First-principles data

We ran DFT-HSE06 on O_i in a-Ga-Zn-O (Ga:Zn = 5:1) (at a site where it rests at charge 0 as a peroxide ion, with O bonded to Ga at 1.94 Å, Ga at 2.27 Å, and O bonded to Ga at 1.92 Å, Zn at 2.25 Å, Ga at 2.32 Å, Fermi level at the conduction band minimum, against ½O2) (remark: a learned potential made the glass; not checked against measurements, and a related check on crystals missed; a single hole may be bound too weakly; one site in one model) and found that its defect formation energy, q = -1 is -0.47 eV. When Mo/N-terminated β-Mo₂N(001) with adsorbed Mo(NH₃)F₆ is calculated with r²SCAN+rVV10//rev-vdW-DF2 (remark: the same calculation in rev-vdW-DF2 missed its lab check; may include the slab's own magnetism), the formation energy referenced to solid Mo and gas-phase HF, NH₃ and H₂ is -8.03 eV. When Ir(Me-amd) adsorbed on Si-terminated IrSi(011) (axes b < a < c) (Me-amd: N,N'-dimethylacetamidinate) is calculated with rev-vdW-DF2 (remark: this method missed its lab check), the formation energy referenced to solid Ir and gas-phase CH₄, NH₃ and H₂ is 3.29 eV. When CCCO* on Cu(111) is calculated with RPBE//rev-vdW-DF2 (remark: the same calculation in rev-vdW-DF2 missed its lab check), the E_form (ref. CH₄(g), H₂O(g), H₂(g)) is 7.01 eV. When an interstitial N₂ molecule in a-InGaZnO of composition In:Ga:Zn = 5:1:6 (at a site next to a void, relaxing in charge state 0 to molecular N₂ with one N not bonded to any metal and the other bonded to Zn at 2.46 Å, Fermi level at the CBM, relative to N₂ gas) is calculated with DFT-r2SCAN (remark: a learned potential made the glass; not checked against measurements; without dispersion; one site in one model; includes a lasting rearrangement of the glass), the defect formation energy, q = 0 is 1.13 eV. We ran HSE06 (relaxed in HSE06) on self-trapped holes (a peroxide at charge +2) in amorphous In-Ga-Zn oxide (In:Ga:Zn = 3:2:1) (on atoms within a few Å of an O site at the top of the valence band, originally bonded to Ga at 2.01 Å, In at 2.12 Å, In at 2.12 Å, Zn at 2.15 Å, Fermi level at the conduction band minimum, against the perfect film) (remark: a learned potential made the glass; not checked against measurements, and a related check on crystals missed; one site in one model) and found that its defect formation energy, q = +2 is 3.53 eV. When interstitial O in amorphous In-Ga-Zn-O with an In:Ga:Zn atomic ratio of 2:1:2 (at a site where it rests at charge 0 as a peroxide ion, with O bonded to Ga at 1.93 Å, In at 2.32 Å, In at 2.50 Å, and O bonded to Ga at 1.99 Å, Zn at 2.05 Å, Fermi level at the conduction band minimum, against ½O2) is calculated with HSE06 (relaxed in HSE06) (remark: a learned potential made the glass; not checked against measurements, and a related check on crystals missed; one site in one model), the defect formation energy, q = 0 is 0.92 eV. When Al(CH3)Cl adsorbed on Rh(211) is calculated with r²SCAN+rVV10//rev-vdW-DF2 (remark: the same calculation in rev-vdW-DF2 missed its lab check; some starts fell apart, so it may be short-lived; the slab's lower magnetic state isn't used), the formation energy referenced to solid Al and gas-phase CH₄, HCl and H₂ is -3.43 eV. When NH₂NH adsorbed on Mo(110) with an Cl precoverage of 5.3 nm⁻² (slab cell with a surface area of 1.12 nm²) is calculated with r²SCAN+rVV10//rev-vdW-DF2 (remark: the same calculation in rev-vdW-DF2 missed its lab check on clean surfaces; the layer rearranges into a higher form than its reference, and a lower one may exist), the ΔE_form (ref. NH₃(g) and H₂(g)) is 0.21 eV and the adsorption energy penalty vs. the clean surface (positive = weaker binding) is 0.56 eV. When SiH₂Cl adsorbed on the Si-terminated (101̄1) surface of hexagonal MoSi₂ is calculated with rev-vdW-DF2 (remark: this method missed its lab check; a pose with a barely broken bond is lower; some starts fell apart, so it may be short-lived), the E_form (ref. SiH₄(g), HCl(g), H₂(g)) is -1.59 eV. When SiCl3 adsorbed on Co(0001) is calculated with RPBE//rev-vdW-DF2 (remark: the same calculation in rev-vdW-DF2 missed its lab check), the E_form (ref. HCl(g), SiH₄(g), H₂(g)) is -2.42 eV. When COH adsorbed on Ru/Si-terminated CsCl-type RuSi(110) is calculated with rev-vdW-DF2 (remark: this method missed its lab check), the E_form (ref. CH₄(g), H₂O(g), H₂(g)) is 2.01 eV. When AlH(CH3)2F adsorbed on Al-terminated γ-TiAl(110) is calculated with optB88-vdW//rev-vdW-DF2 (remark: the same calculation in rev-vdW-DF2 missed its lab check; some starts fell apart, so it may be short-lived), the formation energy referenced to solid Al and gas-phase CH₄, HF and H₂ is -1.91 eV. When a single Cl-for-O substitution in an amorphous oxide with cation composition In:Ga:Zn = 4:1:1 (n-type limit (EF at the CBM), chemical potentials set by ½Cl₂ and ½O₂, original first shell of the O site: Ga at 2.07 Å, In at 2.18, 2.19 and 2.20 Å) is calculated with HISS (remark: a learned potential made the glass; not checked against measurements; one site in one model), the defect formation energy, q = +1 is 2.70 eV. When an O vacancy near the interface of amorphous SiO2 on amorphous InGaZnO4 (2.2 Å into the amorphous InGaZnO4 from interface 2, at a site bonded to 1 Ga + 2 Zn, Fermi level at the VBM of amorphous InGaZnO4, against O2 molecules) is calculated with DFT-HSE06 (remark: one site in one model; not checked against measurements), the formation energy (q = +1) is 1.62 eV and the formation energy (q = 0) is 3.71 eV. We ran rev-vdW-DF2 on TaCp(CO) adsorbed on N-terminated ε-TaN(10-11) (remark: this method missed its lab check) and found that its formation energy referenced to solid Ta and gas-phase CH₄, H₂O and H₂ is 3.64 eV. We ran DFT-r2SCAN on a single O₂ molecule in an interstitial position in amorphous 1:2 In-Ga oxide (cavity-adjacent site, triplet η¹-O₂ on Ga when q = 0, r(Ga–O) = 2.26 Å, terminal O not metal-coordinated, EC − EF = 0, relative to O₂(g)) (remark: a learned potential made the glass; not checked against measurements, and a related check on crystals missed; without dispersion; one site in one model) and found that its defect formation energy, q = 0 is 1.31 eV, its defect formation energy, q = -1 is 0.27 eV and its defect formation energy, q = -2 is 0.01 eV. When N on O's site in amorphous In-Ga-Zn oxide (In:Ga:Zn = 2:3:1) (at an O site originally bonded to Ga at 1.83 Å, In at 2.01 Å, In at 2.33 Å, Fermi level at the conduction band minimum, against ½N2 and ½O2) is calculated with DFT-HSE06 (remark: a learned potential made the glass; not checked against measurements, and a related check on crystals missed; one site in one model), the defect formation energy, q = +1 is 5.78 eV and the defect formation energy, q = -1 is 3.49 eV. We ran optB88-vdW//rev-vdW-DF2 on CHC/TiSi(210) (Si termination, lattice parameters b < c < a) (remark: the same calculation in rev-vdW-DF2 missed its lab check) and found that its ΔE_form (ref. CH₄(g) and H₂(g)) is 2.79 eV. When O_i in a-In-Zn-O (In:Zn = 1:1) (at a site where it rests at charge 0 as a peroxide ion, with O bonded to Zn at 1.99 Å, Zn at 2.16 Å, In at 2.21 Å, and O bonded to Zn at 2.12 Å, Zn at 2.19 Å, In at 2.30 Å, Fermi level at the conduction band minimum, against ½O2) is calculated with DFT-HSE06 (remark: a learned potential made the glass; not checked against measurements, and a related check on crystals missed; a single hole may be bound too weakly; one site in one model), the defect formation energy, q = -1 is 0.70 eV. We ran DFT-HSE06 on interstitial Cl in amorphous In-Ga-Zn oxide (In:Ga:Zn = 1:3:6) (at a site where it rests at charge -1 as a chloride ion, with Cl bonded to Zn at 2.53 Å, Ga at 2.58 Å, Zn at 2.71 Å, Zn at 2.77 Å, In at 2.84 Å, Fermi level at the conduction band minimum, against ½Cl2) (remark: a learned potential made the glass; not checked against measurements; one site in one model) and found that its defect formation energy, q = -1 is -0.81 eV. When CH₃C* on ScSi(010) (Sc/Si termination, cell with c < a < b) is calculated with rev-vdW-DF2 (remark: this method missed its lab check), the ΔE_form (ref. CH₄(g) and H₂(g)) is 1.96 eV. When CH₃CNC* on Ru(101̄5) is calculated with rev-vdW-DF2 (remark: this method missed its lab check), the E_form (ref. CH₄(g), NH₃(g), H₂(g)) is 2.69 eV. We ran optB88-vdW//rev-vdW-DF2 on tailed-C7 adsorbed on Ir(111) (tailed-C7: a ring of six bare carbon atoms with a seventh on it) (remark: the same calculation in rev-vdW-DF2 missed its lab check) and found that its ΔE_form (ref. CH₄(g) and H₂(g)) is 13.51 eV. We ran HISS on a Si monovacancy near the interface between Si₃N₄ and Si(001) (at a depth of 9.3 Å in the Si from interface 2, site bound to 4 Si, Fermi energy at the Si valence band edge, Si as reference state) (remark: one site in one model; a nearby site is lower; a lower state of another sort isn't counted; the defect moves or rebonds away from this site; not checked against measurements) and found that its formation energy (q = -1) is 5.62 eV. We ran HISS on interstitial Cl in amorphous In-Ga-Zn oxide (In:Ga:Zn = 1:1:2) (mean over sites, Fermi level at the conduction band minimum, against ½Cl2) (remark: a learned potential made the glass; not checked against measurements) and found that its defect formation energy, q = -1 is -1.53 eV. We ran rev-vdW-DF2 on MoCp2 adsorbed on Si-terminated Mo3Si(110) (remark: this method missed its lab check) and found that its formation energy referenced to solid Mo and gas-phase CH₄ and H₂ is 10.48 eV. We ran rev-vdW-DF2 on CH₃CH₂CH₂C adsorbed on the TiSi₂ (131) facet terminated by silicon and titanium (C54 structure, a axis shortest, c axis longest) (remark: this method missed its lab check) and found that its ΔE_form (ref. CH₄(g) and H₂(g)) is 2.26 eV. When Ti(cyclo[CCHCHCHCHCH]) adsorbed on Al-terminated Al3Ti(110) is calculated with optB88-vdW//rev-vdW-DF2 (remark: the same calculation in rev-vdW-DF2 missed its lab check), the formation energy referenced to solid Ti and gas-phase CH₄ and H₂ is 5.62 eV. When interstitial Cl in amorphous In-Ga-Zn oxide (In:Ga:Zn = 10:1:1) (at a site where it rests at charge -1 as a chloride ion, with Cl bonded to In at 2.65 Å, In at 2.69 Å, In at 2.99 Å, In at 3.00 Å, Fermi level at the conduction band minimum, against ½Cl2) is calculated with HISS (remark: a learned potential made the glass; not checked against measurements; one site in one model), the defect formation energy, q = -1 is -1.16 eV. We ran DFT-HSE06 on one Cl atom replacing one O atom in a-InGaZnO₄ cooled at a rate of 3 K ps⁻¹ (fourfold-coordinated O site, originally 1.85 Å from Ga, 1.96 Å from Zn, 2.16 and 2.38 Å from two In, Fermi level at the bottom of the conduction band, ½Cl₂ and ½O₂ as references) (remark: a learned potential made the glass; not checked against measurements; one site in one model) and found that its defect formation energy, q = +1 is 3.04 eV and its defect formation energy, q = -1 is 4.53 eV. We ran rev-vdW-DF2 on adsorbed CH₂NC(CH₃)NC on the Ni-terminated (100) surface of δ-Ni₂Si (axis convention b < a < c) (remark: this method missed its lab check) and found that its E_form (ref. CH₄(g), NH₃(g), H₂(g)) is 5.55 eV.